layered LiTiO2 (11-20) surface, 8.6 Å thin film | DFT-PBEsol | mean NN distance 1.958 angstrom | height difference between the highest and lowest nuclei in the film 7.112 angstrom | shortest interatomic distance 1.873 angstrom
IrPd2NiGe2 (0 0 1) surface (P-4m2, tetragonal), 6.4 Å thin film | DFT-PBE | mean NN distance 2.572 angstrom | height difference between the highest and lowest nuclei in the film 4.314 angstrom | shortest interatomic distance 2.519 angstrom